Calculated properties

Ca2YSe3 (P-3m1, No. 164), keeping the Ca2YS3 lattice | LDA | average DOS within approximately ±0.2 eV of the Fermi level 0.212 states/eV per atom